First-principles data

When ZrCu3NiGa [R3m, #160] is calculated with PBEsol, the near-Fermi-level density of states (DOS, window half-width ≈ 0.4 eV) is 0.366 states/eV per atom, the Voigt–Reuss–Hill shear modulus is 58.74 GPa, the VRH-averaged elastic modulus E is 157.2 GPa, the highest Gamma-point phonon wavenumber of the calculated cell is 364.1 cm^-1, the Poisson's ratio νH in the Hill approximation is 0.338 and the polycrystalline longitudinal sound velocity is 5.291 km/s. We ran SCAN+rVV10 on Ta2Pd3RhAl2 [I4mm, #107] and found that its near-Fermi-level density of states (DOS, window half-width ≈ 0.4 eV) is 0.478 states/eV per atom and its mixing energy relative to TaRh2Al and TaPd2Al in the P4/mmm structure is -6.056 meV atom⁻¹. We ran HSE06 on V5MoN6 [P-62m] and found that its near-Fermi-level density of states (DOS, window half-width ≈ 0.4 eV) is 0.130 states/eV per atom. We ran r2SCAN on GeIn4STe6 [P-3m1, #164] and found that its near-Fermi-level density of states (DOS, window half-width ≈ 0.4 eV) is 0.247 states/eV per atom. When TaNb2Au6In3 [Cmmm] is calculated with r2SCAN, the near-Fermi-level density of states (DOS, window half-width ≈ 0.4 eV) is 0.423 states/eV per atom. We ran r2SCAN on NiRh3Al6 [Amm2, #38] and found that its near-Fermi-level density of states (DOS, window half-width ≈ 0.4 eV) is 0.407 states/eV per atom and its highest Gamma-point phonon wavenumber of the calculated cell is 394.5 cm^-1. When Pt2AlGe [Pmc21] is calculated with r2SCAN, the near-Fermi-level density of states (DOS, window half-width ≈ 0.4 eV) is 0.221 states/eV per atom, the Voigt–Reuss–Hill shear modulus is 62.95 GPa, the VRH-averaged elastic modulus E is 167.4 GPa, the highest Gamma-point phonon wavenumber of the calculated cell is 351.3 cm^-1, the Poisson's ratio νH in the Hill approximation is 0.330 and the polycrystalline longitudinal sound velocity is 4.410 km/s. When YNbSe4 [C2/c] (+2% biaxial strain in the (010) plane) is calculated with PBEsol, the near-Fermi-level density of states (DOS, window half-width ≈ 0.4 eV) is 0.168 states/eV per atom, the E_strain is 6.827 meV atom⁻¹ and the mean in-plane stress (negative in compression) is 2.259 GPa.